Simulation summary

Compound & Symmetry & System & Functional & Remark & Formation energy per atom [eV per atom] \\
\hline
CaCu$_{4}$Ni & No. 187 & - & HSE06 & - & -0.1 \\
Cd$_{3}$Pd$_{6}$Pt$_{2}$Zn & No. 107 & - & PBEsol & - & -0.3 \\
Cu$_{2}$HgO$_{4}$Si & No. 31 & - & r²SCAN & - & -1.3 \\
InS$_{6}$Sb$_{3}$ & No. 11 & freestanding sheet, number of layers: 1 & rVV10 & - & -0.3 \\
Ni3Fe2Cu3 & Cmmm & - & WC & doubtful: it includes the strain energy of another functional's geometry & 0.1 \\
MoReS3Te & Pm & - & r²SCAN & doubtful: it includes the strain energy of another functional's geometry & -0.5 \\
As$_{2}$Bi$_{3}$Ca$_{3}$PSSe$_{2}$ & No. 1 & - & MACE-MPA-0 (machine-learned potential) & - & -0.9 \\
Ga$_{2}$Mg$_{5}$Rh$_{4}$ & No. 2 & - & r²SCAN & - & -0.5 \\